First-principles data

R-3m SnSb2Te4(0001) on Fm-3m ZrO2(111) by r²SCAN+rVV10 with HSE06 band edges → hole barrier from SnSb$_{2}$Te$_{4}$ into ZrO$_{2}$ 3.29 eV, electron barrier from ZrO$_{2}$ into SnSb$_{2}$Te$_{4}$ -1.49 eV
Pnma SrCaSn(100) on I4/mmm Ba2HfS4(001) by r²SCAN+rVV10 with HSE06 band edges → hole barrier from SrCaSn into Ba$_{2}$HfS$_{4}$ 2.41 eV, electron barrier from Ba$_{2}$HfS$_{4}$ into SrCaSn 1.41 eV
Cu$_{2}$GeS$_{3}$(010)/Si(110) by r²SCAN+rVV10 with HSE06 band edges → hole barrier from Cu$_{2}$GeS$_{3}$ into Si 0.0129 eV, electron barrier from Si into Cu$_{2}$GeS$_{3}$ 0.127 eV
GaS(0001)/MoSe$_{2}$(0001) by r²SCAN+rVV10 with HSE06 band edges → hole barrier from GaS into MoSe$_{2}$ -0.757 eV, electron barrier from MoSe$_{2}$ into GaS 0.119 eV
Ba$_{3}$MgNb$_{2}$O$_{9}$(01-11)/NaCl(100) by r²SCAN+rVV10 with HSE06 band edges → hole barrier from Ba$_{3}$MgNb$_{2}$O$_{9}$ into NaCl -0.181 eV, electron barrier from NaCl into Ba$_{3}$MgNb$_{2}$O$_{9}$ -2.61 eV
MgSb$_{2}$O$_{6}$(001)/Ba$_{2}$OTe(001) by r²SCAN+rVV10 with HSE06 band edges → hole barrier from MgSb$_{2}$O$_{6}$ into Ba$_{2}$OTe -1.84 eV, electron barrier from Ba$_{2}$OTe into MgSb$_{2}$O$_{6}$ -0.986 eV
YN(100)/Ag$_{2}$BaGeS$_{4}$(001) by r²SCAN+rVV10 with HSE06 band edges → hole barrier from YN into Ag$_{2}$BaGeS$_{4}$ 0.749 eV, electron barrier from Ag$_{2}$BaGeS$_{4}$ into YN 0.187 eV
CuBr(110)/ScAlO$_{3}$(100) by r²SCAN+rVV10 with HSE06 band edges → hole barrier from CuBr into ScAlO$_{3}$ 3.36 eV, electron barrier from ScAlO$_{3}$ into CuBr -0.991 eV
BaZnO$_{2}$(10-10)/ScNiSb(110), fit 2 by r²SCAN+rVV10 with HSE06 band edges → hole barrier from BaZnO$_{2}$ into ScNiSb -3.55 eV, electron barrier from ScNiSb into BaZnO$_{2}$ 0.0656 eV
rhombohedral InSe(0001)/SrAl$_{4}$O$_{7}$(100) by r²SCAN+rVV10 with HSE06 band edges → hole barrier from InSe into SrAl$_{4}$O$_{7}$ 0.861 eV, electron barrier from SrAl$_{4}$O$_{7}$ into InSe -3.61 eV
LiTaO$_{3}$(11-20)/IrF$_{3}$(11-20) by r²SCAN+rVV10 with HSE06 band edges → hole barrier from LiTaO$_{3}$ into IrF$_{3}$ -2.21 eV, electron barrier from IrF$_{3}$ into LiTaO$_{3}$ -0.192 eV
Pm-3m PbTiO3(110) on I-42d CuGaSe2(110) by r²SCAN+rVV10 with HSE06 band edges → hole barrier from PbTiO$_{3}$ into CuGaSe$_{2}$ -1.89 eV, electron barrier from CuGaSe$_{2}$ into PbTiO$_{3}$ -0.546 eV
MgIn$_{2}$S$_{4}$(100)/BaSe(100) by r²SCAN+rVV10 with HSE06 band edges → hole barrier from MgIn$_{2}$S$_{4}$ into BaSe -0.741 eV, electron barrier from BaSe into MgIn$_{2}$S$_{4}$ -0.681 eV
C2/c Li3TaO4(001) on F-43m InP(100) by r²SCAN+rVV10 with HSE06 band edges → hole barrier from Li$_{3}$TaO$_{4}$ into InP -2.84 eV, electron barrier from InP into Li$_{3}$TaO$_{4}$ 1.94 eV
NdNbO$_{4}$(22-1)/YOF(0001) by r²SCAN+rVV10 with HSE06 band edges (remark: 4f levels left out) → hole barrier from NdNbO$_{4}$ into YOF 0.0122 eV, electron barrier from YOF into NdNbO$_{4}$ -1.46 eV
cubic BN(110)/SnS$_{2}$(0001) by r²SCAN+rVV10 with HSE06 band edges → hole barrier from BN into SnS$_{2}$ -0.677 eV, electron barrier from SnS$_{2}$ into BN 2.83 eV
Rb$_{2}$CaH$_{4}$(001)/Cu$_{2}$O(111), fit 2 by r²SCAN+rVV10 with HSE06 band edges → hole barrier from Rb$_{2}$CaH$_{4}$ into Cu$_{2}$O -2.60 eV, electron barrier from Cu$_{2}$O into Rb$_{2}$CaH$_{4}$ -0.126 eV
AgI(110)/Ge(110) by r²SCAN+rVV10 with HSE06 band edges → hole barrier from AgI into Ge -0.890 eV, electron barrier from Ge into AgI 0.715 eV
SrO(100)/rhombohedral Ga$_{2}$O$_{3}$(01-12) by r²SCAN+rVV10 with HSE06 band edges → hole barrier from SrO into Ga$_{2}$O$_{3}$ 0.304 eV, electron barrier from Ga$_{2}$O$_{3}$ into SrO 0.444 eV
hexagonal Si$_{3}$N$_{4}$(10-10)/Ba$_{2}$Bi$_{2}$O$_{5}$(100) by r²SCAN+rVV10 with HSE06 band edges → hole barrier from Si$_{3}$N$_{4}$ into Ba$_{2}$Bi$_{2}$O$_{5}$ -0.284 eV, electron barrier from Ba$_{2}$Bi$_{2}$O$_{5}$ into Si$_{3}$N$_{4}$ 2.78 eV
cubic BN(110)/Ge(110), fit 4 by r²SCAN+rVV10 with HSE06 band edges → hole barrier from BN into Ge -3.02 eV, electron barrier from Ge into BN 2.10 eV
F-43m AlSb(100) on I-4 ZnIn2Te4(100) by r²SCAN+rVV10 with HSE06 band edges → hole barrier from AlSb into ZnIn$_{2}$Te$_{4}$ 0.0423 eV, electron barrier from ZnIn$_{2}$Te$_{4}$ into AlSb 0.150 eV
BaSrTi$_{2}$O$_{6}$(110) [perovskite (100)]/Bi$_{2}$TeO$_{6}$(010) by r²SCAN+rVV10 with HSE06 band edges → hole barrier from BaSrTi$_{2}$O$_{6}$ into Bi$_{2}$TeO$_{6}$ 0.311 eV, electron barrier from Bi$_{2}$TeO$_{6}$ into BaSrTi$_{2}$O$_{6}$ 0.650 eV
R-3m NaTmS2(0001) on P63/mmc MoSe2(0001) by r²SCAN+rVV10 with HSE06 band edges (remark: 4f levels left out) → hole barrier from NaTmS$_{2}$ into MoSe$_{2}$ 0.833 eV, electron barrier from MoSe$_{2}$ into NaTmS$_{2}$ 2.60 eV
MgBe$_{2}$N$_{2}$(10-11)/TiO$_{2}$(100) [P4$_{2}$/mnm] by r²SCAN+rVV10 with HSE06 band edges → hole barrier from MgBe$_{2}$N$_{2}$ into TiO$_{2}$ 1.69 eV, electron barrier from TiO$_{2}$ into MgBe$_{2}$N$_{2}$ 3.74 eV
GaAs(100)/cubic BN(100) by r²SCAN+rVV10 with HSE06 band edges → hole barrier from GaAs into BN 2.89 eV, electron barrier from BN into GaAs -1.60 eV
hexagonal MoS$_{2}$(0001)/SrSi$_{6}$N$_{8}$(010) by r²SCAN+rVV10 with HSE06 band edges → hole barrier from MoS$_{2}$ into SrSi$_{6}$N$_{8}$ 1.22 eV, electron barrier from SrSi$_{6}$N$_{8}$ into MoS$_{2}$ -1.78 eV
Ba$_{2}$TiSi$_{2}$O$_{8}$(100)/ScAlO$_{3}$(110) by r²SCAN+rVV10 with HSE06 band edges → hole barrier from Ba$_{2}$TiSi$_{2}$O$_{8}$ into ScAlO$_{3}$ -0.535 eV, electron barrier from ScAlO$_{3}$ into Ba$_{2}$TiSi$_{2}$O$_{8}$ -1.21 eV
F-43m LiZnP(110) on I4/mmm Pr2O2Te(101), fit 2 by r²SCAN+rVV10 with HSE06 band edges (remark: 4f levels left out) → hole barrier from LiZnP into Pr$_{2}$O$_{2}$Te 0.738 eV, electron barrier from Pr$_{2}$O$_{2}$Te into LiZnP 0.343 eV
CuInS$_{2}$(101)/InAs(110) by r²SCAN+rVV10 with HSE06 band edges → hole barrier from CuInS$_{2}$ into InAs -0.226 eV, electron barrier from InAs into CuInS$_{2}$ 0.672 eV
BaSiO$_{3}$(001)/K$_{3}$P(10-11) by r²SCAN+rVV10 with HSE06 band edges → hole barrier from BaSiO$_{3}$ into K$_{3}$P -3.95 eV, electron barrier from K$_{3}$P into BaSiO$_{3}$ 1.64 eV
LuNbO$_{4}$(22-1)/Cs$_{2}$O(0001), fit 2 by r²SCAN+rVV10 with HSE06 band edges → hole barrier from LuNbO$_{4}$ into Cs$_{2}$O -4.20 eV, electron barrier from Cs$_{2}$O into LuNbO$_{4}$ -1.26 eV